Calculated properties

crystal  case  theory  smallest-magnitude principal value of the ¹³C hyperfine tensor [MHz]  ¹³C hyperfine principal value A_2 (intermediate in magnitude) [MHz]  largest-magnitude principal value of the ¹³C hyperfine tensor [MHz]  core contribution to A_iso(¹³C) [MHz]
4H-silicon carbide  Be_Si-Sc_Si complex, 4H polytype, charge 0, spin 1/2, on the quasi-cubic site of Si and the quasi-cubic site of Si, about C1 symmetry, nucleus: C with 4 Si at 1.88 to 1.89 Å, 2.88 Å from the atom with the most spin  HSE06  9.16  9.32  20.2  -3.71